[r2SCAN] amorphous In-Ga-Zn oxide (In:Ga:Zn = 1:1:4), O atom (bonded to 1 In, 1 Ga and 1 Zn; to 1 In, 1 Ga and 2 Zn without the defect; 3.95 Å from the defect) at an O vacancy holding one H (charge -1; as H on metal; the missing O was bonded to 2 Ga and 2 Zn; nearest metals Zn at 1.3 Å, Ga at 1.9 Å, Ga at 2.4 Å, Zn at 2.5 Å and Zn at 2.9 Å) (remark: such values missed their lab check; a learned potential made the glass; metals trap two of the electrons, and in HSE06 such forms are almost never as stable as charge +1): ¹⁷O quadrupolar coupling constant C_Q = 5.77 MHz, electric-field-gradient (EFG) asymmetry η = 0.71
[HSE06 on r2SCAN geometries] amorphous In-Zn oxide (In:Zn = 2:1), O atom (bonded to 3 In and 1 Zn; 3.06 Å from the defect) at interstitial H (charge -1; as H on metal; nearest metals In at 1.9 Å, In at 2.0 Å, In at 2.2 Å, In at 3.0 Å and Zn at 3.3 Å) (remark: such values missed their lab check; a learned potential made the glass; usually not the lowest form at this charge; includes a lasting rearrangement of the glass; the sign means little, as η is near 1): ¹⁷O quadrupolar coupling constant C_Q = -3.22 MHz
[r2SCAN] amorphous In-Ga-Zn oxide (In:Ga:Zn = 2:1:1), O atom (bonded to 3 In and 1 Ga; 3.95 Å from the defect) at interstitial H (charge -1; as a hydroxyl; nearest metals Zn at 2.6 Å, Ga at 2.7 Å, In at 2.7 Å, In at 2.7 Å and Zn at 3.1 Å) (remark: such values missed their lab check; a learned potential made the glass; it may ionize in a larger cell; metals trap two of the electrons, and in HSE06 such forms are almost never as stable as charge +1): ¹⁷O quadrupolar coupling constant C_Q = -2.52 MHz, electric-field-gradient (EFG) asymmetry η = 0.61
[HSE06 on r2SCAN geometries] In-Ga-O in the amorphous phase (In:Ga at. ratio 1:5), O atom (bonded to 1 In and 2 Ga; 2.72 Å from the defect) at interstitial H (charge -1; as H on metal; nearest metals In at 1.8 Å, Ga at 2.5 Å, Ga at 2.7 Å, Ga at 2.9 Å and Ga at 3.0 Å) (remark: such values missed their lab check; a learned potential made the glass; usually not the lowest form at this charge; the sign means little, as η is near 1): ¹⁷O quadrupolar coupling constant C_Q = 5.23 MHz
[r2SCAN] In-Ga-O in the amorphous phase (In:Ga at. ratio 1:2), O atom (bonded to 1 In and 2 Ga; 3.01 Å from the defect) at an O vacancy (charge +2; the missing O was bonded to 1 In and 2 Ga; nearest metals Ga at 2.1 Å, Ga at 2.2 Å, In at 2.9 Å, In at 3.3 Å and Ga at 3.4 Å) (remark: such values missed their lab check; a learned potential made the glass): ¹⁷O quadrupolar coupling constant C_Q = 4.76 MHz, electric-field-gradient (EFG) asymmetry η = 0.28
[LAK on r2SCAN geometries] amorphous indium gallium zinc oxide with an atomic ratio of In:Ga:Zn = 4:1:1, O atom (bonded to 4 In; 3.05 Å from the defect) at interstitial H (charge -1; as a hydroxyl; nearest metals Ga at 2.4 Å, In at 2.7 Å, In at 2.7 Å, In at 2.9 Å and In at 3.1 Å) (remark: such values missed their lab check; a learned potential made the glass; metals trap two of the electrons, and in HSE06 such forms are almost never as stable as charge +1; includes a lasting rearrangement of the glass): ¹⁷O quadrupolar coupling constant C_Q = 2.93 MHz
[r2SCAN with semicore states] In-Ga-O in the amorphous phase (In:Ga at. ratio 2:1), O atom (bonded to 4 In at 2.05 to 2.32 Å), undefected host, quenched structure no. 6 (remark: such values missed their lab check; a learned potential made the glass): ¹⁷O quadrupolar coupling constant C_Q = 1.95 MHz
[LAK on r2SCAN geometries] Ga-Zn-O in the amorphous phase (Ga:Zn at. ratio 1:5), O atom (bonded to 1 Ga and 2 Zn; 2.56 Å from the defect) at an O vacancy holding one H (charge -1; as H on metal; the missing O was bonded to 1 Ga and 3 Zn; nearest metals Ga at 1.7 Å, Zn at 1.8 Å, Zn at 2.3 Å, Zn at 2.6 Å and Zn at 3.1 Å) (remark: such values missed their lab check; a learned potential made the glass; it may ionize in a larger cell; metals trap two of the electrons, and in HSE06 such forms are almost never as stable as charge +1): ¹⁷O quadrupolar coupling constant C_Q = 4.00 MHz
[LAK on r2SCAN geometries] amorphous indium gallium zinc oxide with an atomic ratio of In:Ga:Zn = 2:1:2, O atom (of a hydroxyl; neighbours Zn at 2.07 Å (which has 4 O), In at 2.13 Å (6 O), In at 2.19 Å (5 O); H at 0.998 Å; 1.0 Å from the defect) at interstitial H (charge +1; as a hydroxyl; nearest metals Zn at 2.4 Å, Zn at 2.4 Å, In at 2.5 Å, In at 2.6 Å and Ga at 2.7 Å) (remark: such values missed their lab check; a learned potential made the glass): ¹⁷O quadrupolar coupling constant C_Q = -4.16 MHz, electric-field-gradient (EFG) asymmetry η = 0.62
[r2SCAN with semicore states] amorphous indium gallium zinc oxide with an atomic ratio of In:Ga:Zn = 3:1:1, O atom (bonded to 3 In at 2.07 to 2.15 Å), undefected host, quenched structure no. 6 (remark: such values missed their lab check; a learned potential made the glass): ¹⁷O quadrupolar coupling constant C_Q = 5.44 MHz
[LAK on r2SCAN geometries] amorphous indium gallium zinc oxide with an atomic ratio of In:Ga:Zn = 5:1:3, O atom (bonded to 3 In and 1 Ga; to 2 In and 1 Ga without the defect; 3.03 Å from the defect) at interstitial H (charge -1; as H on metal; nearest metals Zn at 1.7 Å, In at 1.9 Å, Zn at 2.5 Å, Ga at 2.9 Å and In at 3.2 Å) (remark: such values missed their lab check; a learned potential made the glass; usually not the lowest form at this charge): ¹⁷O quadrupolar coupling constant C_Q = 3.67 MHz
[LAK on r2SCAN geometries] amorphous indium gallium zinc oxide with an atomic ratio of In:Ga:Zn = 1:3:2, O atom (bonded to 1 In and 2 Ga; 2.94 Å from the defect) (the lower in coupling of 2 such) at interstitial H (charge -1; as H on metal; nearest metals Ga at 1.8 Å, In at 1.9 Å, Ga at 3.1 Å, Ga at 3.3 Å and Ga at 3.3 Å) (remark: such values missed their lab check; a learned potential made the glass; usually not the lowest form at this charge; includes a lasting rearrangement of the glass): ¹⁷O quadrupolar coupling constant C_Q = 4.88 MHz